DFT results

compound; space group; theory; calculated band gap [eV]; experiment
4H-SiC; -; HSE03; 2.94; band gap = 3.3 eV (4H, approximate)
Pb2TeS; P4/mmm; r²SCAN; 0.29; -